[r2SCAN+rVV10] bilayer of MoSiGeN4 (N-Ge-N-Mo-N-Si-N from the bottom) on MoSi2N4 with its upper layer shifted 5/6 of the cell's long diagonal from AbBcBbA AbBcBbA stacking, sites lettered from the bottom, anions in capitals, strained to a common lattice, AbBcBbA BcCaCcB is at 1/3 (remark: not checked against measurements): ΔE relative to AbBcBbA BcCaCcB stacking = 43.00 meV per unit cell, spacing of the atomic planes bounding the van der Waals gap = 3.198 angstrom, Δφ (electrostatic potential in vacuum, above minus below) = 553.4 mV
[rev-vdW-DF2] Al(111) with no preadsorbed species, band of the symmetric C-H stretch of CH3 bonded to N (one mode per cell) at the reacting site after the step SiMe3(NMe2) → SiMe3* + NMe2*, 1.1 nm² cell (remark: such values missed their lab check in r2SCAN+rVV10; the product may have lower forms): harmonic wavenumber = 2829 cm-1
[RPBE//rev-vdW-DF2] AlH2F–H bond-breaking step AlH3F* → AlH2F* + H* on Al-terminated D023-ZrAl3(110) (remark: this method puts whole depositions too far uphill): reaction energy for separately adsorbed reactants and products = -0.35 eV
[DFT-r2SCAN] amorphous indium gallium oxide with an atomic In:Ga ratio of 1:1, In atom (bonded to 6 O and 1 H; to 6 O without the defect; 2.02 Å from the defect) at an O vacancy with one H 3.2 Å away (charge -1; as H on metal; the missing O was bonded to 1 In and 2 Ga; the metals nearest to the vacant site are In at 1.7 Å, Ga at 1.7 Å, Ga at 2.2 Å, Ga at 2.6 Å and Ga at 3.5 Å) (remark: not checked against measurements; a learned potential made the glass; metals trap two of the electrons, and in HSE06 such forms are almost never as stable as charge +1; includes a lasting rearrangement of the glass; without the cell's charged background, about 0.2 eV higher per unit of positive charge; with the core hole its sign may differ): In 1s binding energy shift without final-state effects, relative to the In average in the defect-free film = -0.02 eV, In 1s BE shift (initial state only, same atom, defective minus pristine) = 0.07 eV
[HSE06 on r2SCAN geometries] amorphous In-Ga-Zn oxide (In:Ga:Zn = 1:2:1), Ga atom (bonded to 4 O; 3.82 Å from the defect) at an O vacancy (charge +2; the missing O was bonded to 2 In and 1 Ga; nearest metals Ga at 2.4 Å, In at 2.4 Å, In at 2.4 Å, Zn at 3.0 Å and In at 3.6 Å) (remark: such values missed their lab check; a learned potential made the glass): ⁷¹Ga quadrupolar coupling constant C_Q = 12.4 MHz
[r2SCAN on r2SCAN+rVV10 geometries] bare monoclinic-phase ZrO2 (-111) substrate, surface O atom (bonded to 2 Zr, and to Ti of the adsorbate; 0.1 Å above the adsorbate-free surface's top heavy atom) beside intact adsorbed Ti(NMe2)4, coverage 0.75 per nm²: initial-state Bader charge of O (no core hole) = -1.28 e, O Bader charge (core-hole state, incl. hole charge) = -0.81 e
[PBEsol on r2SCAN geometries] Ta interstitial in hydrogenated amorphous silicon nitride (a-SiN:H, 20 at.% H), charge +2, Fermi level at mid-gap, mean over cells' lowest sites (remark: not checked against measurements; the glass is a bond-switching model; the glass settled further in some cells): dissolution energy relative to bulk Ta = 3.21 eV, solution energy with a gas-phase Ta atom as reference = -5.72 eV
[HSE06 ΔSCF on r2SCAN geometries] amorphous oxide with a metal composition of In:Ga:Zn = 5:1:6, metal with a share of the trapped electrons at interstitial H (charge -1; with two electrons trapped on metals) (remark: not checked against measurements; a learned potential made the glass; without the cell's charged background, about 0.2 eV higher per unit of positive charge; most sites may ionize in a larger cell; some sites aren't minima in HSE06; most sites include a lasting rearrangement of the glass; most sites are probably less stable than at charge +1): In 3d core-level shift (CLS) averaged over 34 In sites and referenced to the mean In binding energy in the defect-free film = -0.49 eV, minimum In 3d core-level binding-energy shift over 34 In sites (relative to the In mean in the defect-free film) = -0.94 eV, In 3d chemical shift with respect to the average In 3d binding energy in the defect-free film, highest of 34 sites where that atom is indium = -0.12 eV, site-averaged In 3d CLS in 3-fold oxygen coordination (13 sites, site BE minus mean In BE in the defect-free film) = -0.47 eV, site-averaged In 3d CLS in 4-fold oxygen coordination (15 sites, site BE minus mean In BE in the defect-free film) = -0.46 eV, site-averaged In 3d CLS in 5-fold oxygen coordination (6 sites, site BE minus mean In BE in the defect-free film) = -0.61 eV